First-principles data

At the r2SCAN, harmonic level, perovskite CaNiH₃ shows a ratio of the lowest phonon gap's upper edge to its lower (1 if there is no gap) by r2SCAN of 2.69, a top of the phonon spectrum by r2SCAN of 1271 cm⁻¹, a lowest optical phonon at Γ (negative if imaginary) by r2SCAN of 197 cm⁻¹ and a mean frequency of H's phonons by r2SCAN of 958 cm⁻¹.